r2SCAN meta-GGA predicts that HfYLa₂N₄ (space group P2/m) has a N(E_F) with SOC of 0.17 per eV per atom and a spin-orbit-corrected cohesive energy E_coh of 6.34 eV atom⁻¹. r2SCAN meta-GGA gives NiYbC₂ (space group Amm2) a N(E_F) with SOC of 1.49 per eV per atom. r2SCAN meta-GGA predicts that PdRhLaSbAs (space group P4/nmm) has a N(E_F) with SOC of 0.39 per eV per atom. r²SCAN+rVV10 predicts that SnLa₄Sb₂ (space group I-42d) has a N(E_F) with SOC of 1.09 per eV per atom. r2SCAN meta-GGA predicts that Pt₂Y₅As (space group I4/mcm) has a N(E_F) with SOC of 0.71 per eV per atom. r2SCAN meta-GGA predicts that SnRh₅Mg₂P₂ (space group P4/mbm) has a N(E_F) with SOC of 0.35 per eV per atom. r2SCAN meta-GGA gives Sn₂PdCa₈ (space group C2/m) a N(E_F) with SOC of 0.34 per eV per atom. r2SCAN meta-GGA predicts that Sn₃FeZr₅ (space group P6₃/mcm) has a N(E_F) with SOC of 0.60 per eV per atom. r2SCAN meta-GGA predicts that IrVNb₂ (space group Ama2) has a N(E_F) with SOC of 0.57 per eV per atom and a spin-orbit-corrected cohesive energy E_coh of 6.41 eV atom⁻¹. r2SCAN meta-GGA gives Rh₃HfSc₂ (space group P4/mmm) a N(E_F) with SOC of 0.67 per eV per atom and a spin-orbit-corrected cohesive energy E_coh of 5.99 eV atom⁻¹. r2SCAN meta-GGA gives AlPt₆Y (space group P4/mmm) a N(E_F) with SOC of 0.70 per eV per atom and a spin-orbit-corrected cohesive energy E_coh of 5.66 eV atom⁻¹. r2SCAN meta-GGA gives Pd₈Sb₂P (space group C2/m) a N(E_F) with SOC of 0.38 per eV per atom. r2SCAN meta-GGA gives IrZrP (space group P2₁/m) a N(E_F) with SOC of 0.28 per eV per atom and a spin-orbit-corrected cohesive energy E_coh of 6.35 eV atom⁻¹. r2SCAN meta-GGA predicts that Au₄PtPd₄ (space group I4/mmm) has a N(E_F) with SOC of 0.59 per eV per atom. r2SCAN meta-GGA predicts that AlCo₄Hf (space group F-43m) has a N(E_F) with SOC of 1.08 per eV per atom and a spin-orbit-corrected cohesive energy E_coh of 4.97 eV atom⁻¹. r2SCAN meta-GGA gives HfZr2CoRh2Al3 (space group Amm2) a N(E_F) with SOC of 0.52 per eV per atom and a spin-orbit-corrected cohesive energy E_coh of 5.56 eV atom⁻¹.